crystal	symmetry	theory	remark	result	measured
KTmZrSe4	P-1, no. 2	DFT-HSE06	4f levels left out	calculated least direct gap 1.95 eV	-
LaSb3Se6	P2_1/m, no. 11	DFT-HSE06	-	calculated least direct gap 1.28 eV	-
Ba4Zn4Ge19	I-43m, no. 217	DFT-HSE06	-	calculated least direct gap 0.57 eV; calculated band gap with spin-orbit coupling 0.54 eV	-
Ca9Si4O16(O2)	P21	DFT-HSE06	-	calculated least direct gap 5.21 eV; density 2.84 g/cm³; energy above competing phases 58 meV/atom	-
Ag2ZnSiTe4	I-4	DFT-HSE06	-	calculated least direct gap 1.56 eV; calculated band gap with spin-orbit coupling 1.34 eV; density 5.65 g/cm³; energy above competing phases -17 meV/atom	-
(SF6)(F2)	R-3, no. 148	DFT-HSE06	-	calculated least direct gap 6.85 eV	-
Th3GeO8	I-42m, no. 121	DFT-HSE06	-	calculated least direct gap 6.15 eV; calculated band gap with spin-orbit coupling 5.64 eV; density 8.83 g/cm³; energy above competing phases 80 meV/atom	-
Tl2O (thallium(I) oxide)	Immm, no. 71	DFT-HSE06	-	calculated least direct gap 0.85 eV; calculated band gap with spin-orbit coupling 0.62 eV	-
KNa2CuGe3Si	Pmn2_1, no. 31	DFT-HSE06	-	calculated least direct gap 1.21 eV; calculated band gap with spin-orbit coupling 1.21 eV	-
AgIr(SO4)2	C2/m	DFT-HSE06	-	calculated least direct gap 3.64 eV	-
wakefieldite (yttrium orthovanadate)	-	PBE0	-	calculated least direct gap 5.36 eV; density 4.26 g/cm³; energy above competing phases -204 meV/atom	band gap 3.5 eV, density 4.25 g/cm³ (zircon, calculated from X-ray cell)
BeF2	P-1	DFT-HSE06	-	calculated least direct gap 10.45 eV	-
Tl2TiNb12O33	Cmmm, no. 65	DFT-HSE06	-	calculated least direct gap 3.26 eV	-
AgGaSi3H2Cl3	P-1, no. 2	DFT-HSE06	-	calculated least direct gap 3.05 eV	-
HgNiF6	R-3, no. 148	DFT-HSE06	-	calculated least direct gap 3.40 eV; calculated band gap with spin-orbit coupling 3.31 eV	-
YCd2AsSe2	R3m, no. 160	r2SCAN+rVV10	-	calculated least direct gap 1.24 eV	-
Ge7Si9	P1, no. 1	DFT-HSE06	-	calculated least direct gap 1.20 eV; calculated band gap with spin-orbit coupling 1.01 eV	-
Zr2O2SeS	P4/nmm, no. 129	r2SCAN+rVV10	-	calculated least direct gap 1.22 eV	-
wollastonite (calcium metasilicate)	P-1, no. 2	DFT-HSE06	-	calculated least direct gap 6.81 eV; density 2.89 g/cm³; energy above competing phases -26 meV/atom	density 2.905 g/cm³ (wollastonite, triclinic)
MgVO2	R-3m	HSEsol	-	calculated least direct gap 3.49 eV; density 4.78 g/cm³	-
Cd4PS2Cl	I-4	DFT-HSE06	-	calculated least direct gap 1.95 eV; calculated band gap with spin-orbit coupling 1.94 eV	-
Ba4HfBi4	P-43n, no. 218	DFT-HSE06	-	calculated least direct gap 1.43 eV; calculated band gap with spin-orbit coupling 0.97 eV	-
Cd2SiTe4	I-4, no. 82	DFT-HSE06	-	calculated least direct gap 1.85 eV	-
InAlS2	I4/mcm, no. 140	DFT-HSE06	-	calculated least direct gap 0.71 eV; density 3.64 g/cm³; energy above competing phases 71 meV/atom	-
BiBO3 (bismuth orthoborate)	P2_1/c, no. 14	DFT-HSE06	-	calculated least direct gap 4.43 eV; calculated band gap with spin-orbit coupling 3.95 eV	-
Zn2Be2SeS3	Pmn21	DFT-HSE06	-	calculated least direct gap 4.21 eV	-
Mg2PtO4	P1	DFT-HSE06	-	calculated least direct gap 2.75 eV; calculated band gap with spin-orbit coupling 2.72 eV	-
La3Sb5O12	I-43m, no. 217	DFT-HSE06	-	calculated least direct gap 4.35 eV; calculated band gap with spin-orbit coupling 4.34 eV; density 5.77 g/cm³; energy above competing phases -38 meV/atom	-
CsBaI3	Pnma, no. 62	DFT-HSE06	-	calculated least direct gap 5.11 eV	-
Cd6ZnSb2Te4	P2_1/c, no. 14	r2SCAN+rVV10	-	calculated least direct gap 0.68 eV	-
zinc-blende ZnS	-	DFT-HSE06	-	calculated least direct gap 3.28 eV; density 4.05 g/cm³; energy above competing phases -604 meV/atom	band gap 3.7 eV (zinc blende), density 4.09 g/cm³ (α, cubic, 293 K)
Cs2LiAlAs2	Ibam	HSE06+D3	-	calculated least direct gap 2.19 eV; calculated band gap with spin-orbit coupling 2.02 eV; density 4.66 g/cm³; energy above competing phases -58 meV/atom	-